Calculated properties

[DFT (PBEsol)] Rb₂NaTlF₆ (Fm3̄m), In on the Tl site, substituted fraction x = 1/4: substitution energy = -3.0 eV
[HISS] ordered W₁.₅Mo₁.₅Al (R32), (101̄0) facet, film 4.0 angstroms in thickness: work function = 4.4 eV
[DFT (PBEsol)] SrScSb (P4/nmm), neutral Sr interstitial, simulation box of 24 atoms: density of states within about 0.4 eV of the Fermi level = 1.142 states/eV per atom
[r2SCAN meta-GGA] Cs₂NiCl₅ (I4mm), (100) facet, film 7.2 angstroms in thickness: largest spin moment on one atom = 0.853 μB
[DFT (PBEsol)] In₅S₈ (I4̄m2), Ge on the In site (4-fold site), substituted fraction x = 1/10: substitution energy = 0.4 eV
[HSE06+D3] LuInI₆ (C2), two-dimensional crystal, 1-layer slab: mean distance to the nearest neighbour = 2.939 Å, height between the outermost atoms = 3.432 Å, lattice constant a = 7.434 Å
[HSE12+SOC] ordered Sc₀.₄In₀.₄Ga₀.₂N (C2/m), (100) facet, film 9.2 angstroms in thickness (remark: doubtful): work function = 5.2 eV
[DFT (PBEsol)] NiAs-type AlAs, Sb on the As site, substituted fraction x = 1/18 (remark: doubtful): density of states within about 0.4 eV of the Fermi level = 0.230 states/eV per atom
[rSCAN] Ta₂WRu (Fm3̄m), neutral W vacancy defect, 32-atom simulation cell, with respect to the elemental phases (remark: doubtful: it includes the strain energy of another functional's geometry): defect formation energy = 1.8 eV
[r2SCAN meta-GGA] ordered Cs₁.₅K₀.₅AuP (Pm), neutral Li interstitial, simulation box of 32 atoms: largest shift of a host atom = 0.929 Å
[HSE06 hybrid DFT] VPt₃S₈ (P3̄m1), Ta on the Pt site (site 1 of 2), substituted fraction x = 1/9: net spin moment of the cell = 4 μB, largest spin moment on one atom = 1.262 μB
[r2SCAN meta-GGA] SrCaSi (F-43m), neutral Sr vacancy, 24-atom cell, from the pure elements: defect formation energy = 3.1 eV
[DFT (PBEsol)] ZrAuCu (I4mm) (remark: without LO-TO splitting): top optical phonon = 212 cm-1
[mBEEF] CaMgF₄, (001)-oriented film, around 8 Å in thickness, indices relative to the ordered structure's axes, outermost F exchanged for Br: electron affinity = 2.4 eV
[HSE03] Sc4RhAu2Ag (R-3m): calculated band gap = 0.0 eV
[HSE06 hybrid DFT] Mg₃BN₃ (P4/mmm): calculated widest gap near the Fermi level = 1.255 eV, calculated gap between filled and empty levels = 1.255 eV
[r2SCAN meta-GGA] V₆NiPt₃ (Amm2): density = 11.64 g/cm³, mean distance to the nearest neighbour = 2.631 Å, lattice constant a = 3.725 Å, lattice constant b = 3.717 Å, lattice constant c = 19.57 Å, mean distance from Ni to its 12 nearest neighbours = 2.649 Å
[DFT-LDA] ordered Sn₀.₂₅Si₀.₂₅Ge₀.₅ (P3m1), neutral Ge-on-Si antisite (next to 1 Ge and 3 Sn), simulation box of 32 atoms: density of states within about 0.4 eV of the Fermi level = 0.096 states/eV per atom
[r2SCAN meta-GGA] Ti₃AuH₃ (Pm3̄n), Bi on the Ti site, substituted fraction x = 1/12: density of states within about 0.4 eV of the Fermi level = 0.546 states/eV per atom
[HSE06+D3] MgSn₃O₄ (C2/m): mean spacing of the layers = 4.806 Å
[HSEsol] ordered Mg₀.₂₅Cd₀.₅Hg₀.₂₅Te, (112̄0)-oriented film, thickness of about 9 Å, with substitution of the outermost Te by S: ionization energy = 5.9 eV
[r2SCAN meta-GGA] Zr₄TiNbN₆ (P3m1), C on the N site (site 2 of 6), substituted fraction x = 1/24 (remark: doubtful: the cells may differ in a second way, such as a distortion that only some of them made, so their differences needn't come from the stated change): substitution energy = 1.4 eV
[rVV10] GaSBr (Pmn2₁): volume = 26 Å³/atom
[r2SCAN meta-GGA] ZrCo2As2 (P4/nmm), (100) surface, 7.9 Å film: density of states within about 0.2 eV of the Fermi level = 0.519 states/eV per atom, spin polarisation near the Fermi level = -24.78 %, largest spin moment on one atom = 1.169 μB